{"compound": "BiAs3Se6", "space_group": "P21/m", "method": "LDA", "mean electron effective mass [electron masses]": 0.14}
{"compound": "TiNi2Te3", "space_group": "P21/m", "system": "neutral Vac_{Te} center (next to 3 Ni and 1 Ti), 24-atom supercell, referenced to the pure elements", "method": "LDA", "remark": "doubtful: it includes the strain energy of another functional's geometry", "formation energy [eV]": 3.0}
{"compound": "NbTi2Si2C5", "space_group": "P3m1", "system": "B_{C} center (next to 3 Si and 1 Ti), 1-in-15 replacement", "method": "r²SCAN+rVV10", "substitution energy [eV]": 0.7}
{"compound": "Mg2HgZnS4", "space_group": "I-42m", "method": "WC", "remark": "doubtful: it includes the strain energy of another functional's geometry", "formation energy [eV per atom]": -1.0}
{"compound": "Li2BrI", "space_group": "Cm", "system": "Cl_{Br} center (site 1 of 2), 1-in-12 replacement", "method": "MACE-MPA-0 (machine-learned potential)", "substitution energy [eV]": -0.4}
{"compound": "ZrTiV2N4", "space_group": "R-3m", "system": "B_{N} center (next to 3 Ti and 3 Zr), x_B = 12.5%", "method": "OFR2", "density of states within about 0.4 eV of the Fermi level [states/eV per atom]": 0.609}
{"compound": "MoPt5 (10-10) surface", "space_group": "P-62m", "system": "12.4 Å thick", "method": "PBEsol", "work function [eV]": 5.4}
{"compound": "barium yttrium oxide (BaY2O4)", "space_group": "Fd-3m", "system": "neutral Vac_{Ba} center, 28-atom host supercell", "method": "HSE06", "calculated widest gap near the Fermi level [eV]": 3.206, "calculated gap between filled and empty levels [eV]": 1.407, "net spin moment of the cell [μB]": 2, "largest spin moment on one atom [μB]": 0.497}
{"compound": "Sr4Pt2Cu6PbAs7", "space_group": "C2", "system": "close pair", "method": "rev-vdW-DF2", "remark": "doubtful: it includes the strain energy of another functional's geometry", "interaction energy of the pair (negative for attraction) [eV]": -0.134}
{"compound": "In4GaAlSb6", "space_group": "Pmm2", "system": "P_{Sb} center (site 1 of 6), 1-in-12 replacement", "method": "SCAN+rVV10", "remark": "doubtful: it includes the strain energy of another functional's geometry", "substitution energy [eV]": 0.5}
{"compound": "Rb2CuCl2Br2 (001) surface", "space_group": "Cmce", "system": "7.1 Å thick", "method": "HSE06", "ionization potential [eV]": 7.2}
{"compound": "TiNb5 (100) surface", "space_group": "Cmmm", "system": "6.9 Å thick", "method": "HSEsol", "remark": "doubtful: it includes the strain energy of another functional's geometry", "surface energy [J/m²]": 2.4}
{"compound": "CaMg3Zn", "space_group": "P21/m", "system": "(010) surface, 4.3 Å film", "method": "PBEsol", "remark": "doubtful", "density of states within about 0.2 eV of the Fermi level [states/eV per atom]": 0.742}
{"compound": "ThCr2Si2-type GdIr2Si2 (100) surface", "system": "8.1 Å thick", "method": "PBEsol", "remark": "not the ground state", "surface energy [J/m²]": 2.3}
{"compound": "PbSnSe2 (11-20) surface", "space_group": "R-3m", "system": "6.4 Å thick", "method": "HSE06", "calculated band gap [eV]": 0.0}
{"compound": "famatinite (Cu3SbS4)", "method": "r²SCAN+SOC", "density of states within about 0.4 eV of the Fermi level [states/eV per atom]": 0.243}
{"compound": "NbCo4Ag", "space_group": "F-43m", "method": "r²SCAN", "remark": "doubtful", "volume [Å³ per atom]": 13}
{"compound": "Si5C", "space_group": "Cm", "system": "Sb_{Si} center (site 5 of 10), x_Sb = 5%", "method": "GFN1-xTB (tight binding)", "density of states within about 0.4 eV of the Fermi level [states/eV per atom]": 0.195}
{"compound": "Cu3Sc3SiSe8", "space_group": "P-4", "method": "PET-OMat-S (machine-learned potential)", "formation energy [eV per atom]": -0.8}
{"compound": "TiRh3", "space_group": "Pm-3m", "system": "Cu_{Rh} center, x_Cu = 16.7%", "method": "r²SCAN+SOC", "density of states within about 0.4 eV of the Fermi level [states/eV per atom]": 0.796}
{"compound": "calcium wolframate (CaWO4)", "space_group": "I41/amd", "system": "F_{O} center, 1-in-24 replacement", "method": "r²SCAN", "remark": "doubtful: two programs disagree under PBEsol", "largest spin moment on one atom [μB]": 0.307}
{"compound": "CoNiGe (110) surface", "space_group": "Pmc21", "system": "10.0 Å thick", "method": "r²SCAN+rVV10", "remark": "doubtful: it includes the strain energy of another functional's geometry", "surface energy [J/m²]": 1.9}
{"compound": "ThAu2Si2", "space_group": "I4/mmm", "system": "(100) surface, 4.3 Å film", "method": "MS0", "density of states within about 0.2 eV of the Fermi level [states/eV per atom]": 0.448}
{"compound": "Sc3In2Se6", "space_group": "C2/m", "method": "SevenNet-0 (machine-learned potential)", "lowest optical phonon at the zone centre (negative if imaginary) [cm⁻¹]": 37.21}
{"compound": "Sr3PtGa3Ge2", "space_group": "P-62m", "method": "r²SCAN", "remark": "without LO-TO splitting", "highest zone-center phonon frequency [cm⁻¹]": 188}
{"compound": "Ti3Al7", "space_group": "P-1", "system": "neutral Vac_{Al} center (site 1 of 4), Al-rich case, periodic cell with 30 atoms", "method": "r²SCAN", "formation energy [eV]": 1.9}
{"compound": "Nb2VRu6Zn3", "space_group": "Immm", "method": "PBEsol", "bulk modulus [GPa]": 245}
{"compound": "Sc5Sb4Se", "space_group": "I4/m", "method": "PBEsol", "density of states within about 0.4 eV of the Fermi level [states/eV per atom]": 0.334}
{"compound": "Ag2Cu3", "system": "(101) slab, thickness: approx. 8 Å", "method": "rVV10", "work function [eV]": 4.6}
{"compound": "Ag2SiAs2", "space_group": "I-42d", "method": "MACE-MPA-0 (machine-learned potential)", "remark": "without LO-TO splitting", "highest zone-center phonon frequency [cm⁻¹]": 386}
{"compound": "Hf7TiC8", "space_group": "P4/mmm", "system": "neutral Vac_{C} center (site 2 of 4), 32-atom supercell, referenced to the pure elements", "method": "r²SCAN+D3(BJ)-ATM", "formation energy [eV]": 1.9}
{"compound": "Mn5FeCo6 (010) surface", "space_group": "Cmmm", "system": "6.0 Å thick", "method": "r²SCAN", "calculated band gap [eV]": 0.0}